When Na2ReI6 (R-3, rhombohedral) is calculated with DFT (PBE) (remark: doubtful), the electron band mass is 0.98 m_e.
When potassium fluorogermanate (P-3m1, trigonal) is calculated with HSE06@PBE, the theoretical direct band gap is 8.510 eV.
When the (11-20) surface of NaScSTe (R3m, rhombohedral) (d_slab = 6.0 Å) is calculated with BLYP, the electron affinity is 3.5 eV.
We ran DFT (LDA) on a (100) thin film of MgAg3 (approx. thickness 8 Å, Cd instead of the outermost Mg) and found that its E_vac − EF is 4.6 eV.